When a periodic (111) heterostructure of alternating BaTiO3 and BaZrO3 perovskite layers (2 and 2 cation planes in turn, stress-free, space group Cm) is calculated with r2SCAN+rVV10 (remark: not checked against measurements), the ECoN(Ti) is 5.8, the maximum Ti displacement from the ideal position is 0.09 angstrom, the mean bond distance around Zr is 2.091 angstrom, the length of the shortest bond to any zirconium atom is 2.055 angstrom, the ECoN(Zr) is 6 and the maximum Zr displacement from the ideal position is 0.07 angstrom.
We ran r2SCAN on an In atom (neighbours O at 2.05, 2.06, 2.07, 2.09 and 2.52 Å; nearest metal Zn at 3.18 Å; 2.58 Å from the defect) at interstitial H (charge +1; as a hydroxyl; nearest metals In at 2.6 Å, In at 2.7 Å, In at 2.8 Å, In at 2.9 Å and Ga at 3.1 Å) in a-InGaZnO (In:Ga:Zn = 4:2:3) (remark: such values missed their lab check, which had only other elements; a learned potential made the glass) and found that its QCC C_Q for In-115 is 163 MHz and its EFG asymmetry parameter η is 0.24.